SiSeS (Ima2) / r2SCAN and r2SCAN+rVV10 (remark: signs depend on the cell's orientation) / r33^ion -0.29 pm/V / r23^ion 0.30 pm/V / r42^ion 0.10 pm/V / r13^ion 0.03 pm/V / r51^ion -0.03 pm/V
Ag₂CdGeS₄ (I4̄2m) / HSE06 + SOC / carrier concentration n = p in the undoped material at 900 K 2.1e+15 cm⁻³